Computed values

| crystal | symmetry | system | theory | remark | substitution energy [eV] |
|---|---|---|---|---|---|
| TiWMn4 | F-43m | Zr substituting for Ti, 1 in 4 | AM05 | doubtful: it includes the strain energy of another functional's geometry | 0.54 |
| Ba2RuN2 | I4/mmm | lanthanum at the barium position (LaBa), 1 out of 10 | HSE06 hybrid DFT | - | -0.68 |
| Y2ScAlO6 | R-3 | titanium at the scandium position (TiSc), 1 out of 4 | DFT (PBEsol) | - | 1.84 |
| La6Ir2CoAu | R3 | platinum at the iridium position (PtIr) (next to 1 Co and 6 La), 1 out of 6 | DFT (PBEsol) | - | -0.67 |
| Ta2Mo3 | I4/mmm | Re substituting for Mo (14-fold site), 1 in 15 | DFT (PBEsol) | - | -0.32 |
| PdAgO3 | Cmmm | S substituting for O (3-fold site), 1 in 18 | DFT (PBEsol) | - | 1.03 |
| Nb4WC2N3 | P-6m2 | Mo substituting for W, 1 in 4 | HSE06 hybrid DFT | - | -0.02 |
| CeSi2 | I4_1/amd | germanium at the silicon position (GeSi), 1 out of 20 | r2SCAN meta-GGA | - | 0.16 |